formula & space group & theory & remark & formation energy [eV per atom] \\
\hline
tetragonal Cs2I3BrF2 & I4mm & r²SCAN+rVV10 & - & -1.70 \\
Pb5Se2Te3 & I4/mmm & N12 & doubtful: it includes the strain energy of another functional's geometry & -0.36 \\
rhombohedral MgCu2Se2 & R-3m & MS2 & doubtful: it includes the strain energy of another functional's geometry & -0.49 \\
orthorhombic BaCo2Ga5 & Immm & PBEsol & - & -0.37 \\
SrYAgSe3 & P21/m & WC & doubtful: it includes the strain energy of another functional's geometry & -1.55 \\
monoclinic Y6Bi3TeSe2 & C2/m & HSE06 & doubtful: it includes the strain energy of another functional's geometry & -1.47 \\
triclinic V9Te8 & P1 & r2SCAN & doubtful: it includes the strain energy of another functional's geometry & -0.37 \\
cubic LiAg3ZrSe4 & P-43m & TM & - & -0.62 \\